First-principles data

- Cd6SSe3Te2 (space group P3m1), Ga_Cd (site 6 of 6), 5.56% Ga: DFT (r2SCAN) lattice constant a 4.415 Å, lattice constant c 21.52 Å, mean distance from the doped site to its 4 nearest neighbours 2.604 Å, change in volume per atom -0.237 %
- vanadium molybdenum sulfide (VMoS4) (space group P-1): rVV10 lattice constant a 3.245 Å, lattice constant b 5.624 Å, lattice constant c 6.742 Å, density 4.235 g/cm³, mean distance to the nearest neighbour 2.394 Å, mean distance from V to its 6 nearest neighbours 2.386 Å